Simulation summary

compound	space group	case	method	remark	result
amorphous Y2O3	-	reaction Y-O + NH3 → Y-NH2 + H-O of one molecule with one Y-O bond, at one 2.33 Å bond picked for a low product, with the attacked Y bonded to 7 O, and the leaving O to 4 Y at angles of 103°, 132° and 139° to the bond, at the transition state	r2SCAN+rVV10	a learned potential made the glass; other bonds change too	Bader charge of the attacked Y 2.21 e; Bader charge of the leaving O -1.41 e; Bader charge of the molecule's N -1.52 e; Bader charge of the transferred H 0.54 e
monoclinic zirconia	-	C-Nb pair (C_{O}–Nb_{Zr}), lowest-energy structure taken separately for each charge	DD-r2SCAN	not checked against measurements	relaxation volume (charge -1, Fermi level at the valence band top) 3.0 Å³; relaxation volume (charge -1, Fermi level at the conduction band bottom) 2.7 Å³; slope of the formation energy with tensile biaxial strain in the (001) plane (charge -1, Fermi level at the valence band top) -17 meV/%; slope of the formation energy with tensile strain under uniaxial stress along [100] (charge -1, Fermi level at the valence band top) -53 meV/%
gaseous Ni(CO)3(CNMe)	-	name: tricarbonyl(methyl isocyanide)nickel	ωB97M-V//ωB97X-D3(BJ)	not checked against measurements; the double hybrid and the other functionals disagree	adiabatic electron affinity (the anion is in loosely held pieces) 0.20 eV
Al4Sb3As	P-43m	interstitial Cu, an ordered alloy	DD-RSH-CAM	this charge state isn't settled	distance from the Cu atom to its nearest neighbour, Al (charge +1) 2.62 Å; distance from the Cu atom to its nearest neighbour, Al (charge 0) 2.74 Å
amorphous In-Ga-Zn oxide (In:Ga:Zn = 1:1:2)	-	O atom (bonded to 1 Ga and 3 Zn; 3.60 Å from the defect) at interstitial H (charge -1; as a hydroxyl; nearest metals Zn at 2.4 Å, Zn at 2.5 Å, Zn at 2.5 Å, Ga at 2.5 Å and Zn at 2.9 Å)	r²SCAN	such values missed their lab check; a learned potential made the glass; it may ionize in a larger cell; metals trap two of the electrons, and in HSE06 such forms are almost never as stable as charge +1	quadrupole coupling C_Q of ¹⁷O -2.71 MHz; field-gradient asymmetry η 0.54
H_fcc/Ru(0001) at θ_H = 1	-	C atom (in C12H33HfN4, which has no bond to the surface; bonded to 3 H and N; C-N 1.46 Å) of reacted Hf(NEtMe)4 (turned into C12H33HfN4 (with H from the slab, with no bond to the surface)), adsorbate coverage of 0.63 per nm²	RPBE ΔSCF on r2SCAN+rVV10 geometries	its lab check passed, but had no case like this; other products may be lower; the hole is probably overscreened in this small cell	core-level C 1s binding energy (from the Fermi level, calibrated to one measured line) 285.90 eV
fluorite CoSi2 Σ11 (113)[1-10] symmetric tilt boundary with Ta replacing Co	-	solute concentration per unit boundary area: 1.07 nm⁻²	PBEsol	not checked against measurements	segregation energy from the same sort of site in bulk CoSi2 (negative if bound) (most stable site) -1.50 eV
tantalum nitride	P-62m, #189	vacancy-assisted Al migration, occupying the Ta lattice site, associated with a missing Ta atom	HSE06 on r2SCAN geometries	not checked against measurements; a hybrid on so coarse a k-mesh is unreliable in a metal; activation energies built on it missed their lab check	migration barrier (within the (001) plane) 3.84 eV